{"formula": "As–Te–Se glass (50 at.% As, 25 at.% Te and 25 at.% Se)", "xc": "r2SCAN+rVV10", "remark": "a learned potential made the glass", "ρ [g/cm3]": 4.876, "modulus of elasticity [GPa]": 18.0, "average CN": 2.52, "bond length (mean) [Å]": 2.532, "formation energy E_f [eV per atom]": 0.0572}
{"formula": "Si0.58Al0.24B0.18O1.79 glass", "xc": "r2SCAN+rVV10", "remark": "a learned potential made the glass", "ρ [g/cm3]": 2.259, "modulus of elasticity [GPa]": 63.4, "average cation coordination number": 3.84, "bond length (mean) [Å]": 1.617, "formation energy E_f [eV per atom]": -2.91}
{"formula": "amorphous Ti64Bi36 oxide", "xc": "r2SCAN+rVV10", "remark": "a learned potential made the glass", "ρ [g/cm3]": 5.959, "modulus of elasticity [GPa]": 89.0, "average cation coordination number": 5.68, "bond length (mean) [Å]": 2.094, "formation energy E_f [eV per atom]": -2.69}
{"formula": "Mo0.71Si0.24N0.05 glass", "xc": "r2SCAN", "remark": "a learned potential made the glass", "ρ [g/cm3]": 8.504, "average CN": 12.0, "bond length (mean) [Å]": 2.783, "formation energy E_f [eV per atom]": -0.0438}
{"formula": "Ga0.83Hf0.17O1.58 glass", "xc": "r2SCAN+rVV10", "remark": "a learned potential made the glass", "ρ [g/cm3]": 6.040, "modulus of elasticity [GPa]": 121, "average cation coordination number": 4.87, "bond length (mean) [Å]": 1.937, "formation energy E_f [eV per atom]": -2.33}
{"formula": "amorphous Ga21Te79", "xc": "r2SCAN+rVV10", "remark": "a learned potential made the glass", "ρ [g/cm3]": 5.510, "modulus of elasticity [GPa]": 22.0, "average CN": 2.75, "bond length (mean) [Å]": 2.730, "formation energy E_f [eV per atom]": -0.101}
{"formula": "Ta0.52La0.25Nb0.23O2.25 glass", "xc": "r2SCAN+rVV10", "remark": "a learned potential made the glass", "ρ [g/cm3]": 6.664, "modulus of elasticity [GPa]": 77.5, "average cation coordination number": 6.21, "bond length (mean) [Å]": 2.138, "formation energy E_f [eV per atom]": -3.19}
{"formula": "Ni0.5W0.17B0.33 glass", "xc": "r2SCAN", "remark": "a learned potential made the glass", "ρ [g/cm3]": 10.77, "average CN": 11.6, "bond length (mean) [Å]": 2.396, "formation energy E_f [eV per atom]": -0.0821}
{"formula": "La0.45Sc0.45Hf0.1O1.55 glass", "xc": "r2SCAN+rVV10", "remark": "a learned potential made the glass", "ρ [g/cm3]": 5.750, "modulus of elasticity [GPa]": 109, "average cation coordination number": 6.28, "bond length (mean) [Å]": 2.298, "formation energy E_f [eV per atom]": -3.76}
{"formula": "hafnium scandium oxynitride glass (Sc/(Hf+Sc) = 0.3, N/(N+O) = 0.5)", "xc": "r2SCAN+rVV10", "remark": "a learned potential made the glass", "ρ [g/cm3]": 8.346, "modulus of elasticity [GPa]": 151, "average cation coordination number": 5.66, "bond length (mean) [Å]": 2.133, "formation energy E_f [eV per atom]": -2.71}
{"formula": "amorphous Co83Nb17", "xc": "r2SCAN", "remark": "a learned potential made the glass", "ρ [g/cm3]": 8.912, "average CN": 12.5, "bond length (mean) [Å]": 2.584, "formation energy E_f [eV per atom]": 0.0862}
{"formula": "Hf0.73Lu0.11Si0.11Ta0.05O1.97 glass", "xc": "r2SCAN+rVV10", "remark": "a learned potential made the glass", "ρ [g/cm3]": 8.771, "modulus of elasticity [GPa]": 125, "average cation coordination number": 6.12, "bond length (mean) [Å]": 2.088, "formation energy E_f [eV per atom]": -3.61}
{"formula": "Ge0.05Te0.79Se0.16 glass", "xc": "r2SCAN+rVV10", "remark": "a learned potential made the glass", "ρ [g/cm3]": 5.462, "modulus of elasticity [GPa]": 17.1, "average CN": 2.24, "bond length (mean) [Å]": 2.724, "formation energy E_f [eV per atom]": 0.0857}
{"formula": "Zn0.72In0.28Ox glass", "xc": "r2SCAN+rVV10", "remark": "a learned potential made the glass", "ρ [g/cm3]": 6.027, "modulus of elasticity [GPa]": 99.7, "average cation coordination number": 4.51, "bond length (mean) [Å]": 2.041, "formation energy E_f [eV per atom]": -1.61}
{"formula": "Ti0.55Hf0.45O2 glass", "xc": "r2SCAN+rVV10", "remark": "a learned potential made the glass", "ρ [g/cm3]": 6.704, "modulus of elasticity [GPa]": 143, "average cation coordination number": 6.17, "bond length (mean) [Å]": 2.033, "formation energy E_f [eV per atom]": -3.50}
{"formula": "Ge0.14Se0.86 glass", "xc": "r2SCAN+rVV10", "remark": "a learned potential made the glass", "ρ [g/cm3]": 4.182, "modulus of elasticity [GPa]": 12.5, "average CN": 2.28, "bond length (mean) [Å]": 2.370, "formation energy E_f [eV per atom]": -0.0363}
{"formula": "Si0.46Al0.3Y0.24O1.73 glass", "xc": "r2SCAN+rVV10", "remark": "a learned potential made the glass", "ρ [g/cm3]": 3.227, "modulus of elasticity [GPa]": 80.5, "average cation coordination number": 4.64, "bond length (mean) [Å]": 1.899, "formation energy E_f [eV per atom]": -3.24}
{"formula": "Sn0.8In0.2Ox glass", "xc": "r2SCAN+rVV10", "remark": "a learned potential made the glass", "ρ [g/cm3]": 6.541, "modulus of elasticity [GPa]": 115, "average cation coordination number": 5.86, "bond length (mean) [Å]": 2.085, "formation energy E_f [eV per atom]": -1.73}
{"formula": "zirconium lanthanum hafnium oxynitride glass (La/(Zr+La+Hf) = 0.27, Hf/(Zr+La+Hf) = 0.23, N/(N+O) = 0.1)", "xc": "r2SCAN+rVV10", "remark": "a learned potential made the glass", "ρ [g/cm3]": 6.577, "modulus of elasticity [GPa]": 111, "average cation coordination number": 6.40, "bond length (mean) [Å]": 2.240, "formation energy E_f [eV per atom]": -3.50}
{"formula": "Co0.68B0.32 glass", "xc": "r2SCAN", "remark": "a learned potential made the glass", "ρ [g/cm3]": 8.026, "average CN": 11.9, "bond length (mean) [Å]": 2.334, "formation energy E_f [eV per atom]": -0.0226}
{"formula": "amorphous Ge50As13Sn6Se31", "xc": "r2SCAN+rVV10", "remark": "a learned potential made the glass", "ρ [g/cm3]": 5.109, "modulus of elasticity [GPa]": 45.2, "average CN": 3.29, "bond length (mean) [Å]": 2.517, "formation energy E_f [eV per atom]": -0.0347}
{"formula": "Ge0.09Te0.53S0.38 glass", "xc": "r2SCAN+rVV10", "remark": "a learned potential made the glass", "ρ [g/cm3]": 4.535, "modulus of elasticity [GPa]": 17.8, "average CN": 2.30, "bond length (mean) [Å]": 2.520, "formation energy E_f [eV per atom]": 0.0210}
{"formula": "Fe0.55Co0.2Ta0.05B0.2 glass", "xc": "r2SCAN", "remark": "a learned potential made the glass", "ρ [g/cm3]": 8.364, "average CN": 12.3, "bond length (mean) [Å]": 2.484, "formation energy E_f [eV per atom]": -0.00239}
{"formula": "Hf0.59Nb0.23Ta0.18O2.205 glass", "xc": "r2SCAN+rVV10", "remark": "a learned potential made the glass", "ρ [g/cm3]": 7.906, "modulus of elasticity [GPa]": 123, "average cation coordination number": 6.23, "bond length (mean) [Å]": 2.064, "formation energy E_f [eV per atom]": -3.38}